Simulation summary

formula & method & result \\
\hline
HfN (100) (Fm-3m)/ScAl3 (100) (Pm-3m) junction & r2SCAN+rVV10 & interface separation energy 1.92 J/m^2; shortest interatomic distance across the interface 2.32 Å; interfacial contact potential -2.27 eV \\
Ta2B on CdS(0001) & DFT-r2SCAN & interfacial energy σ 0.72 J/m^2 \\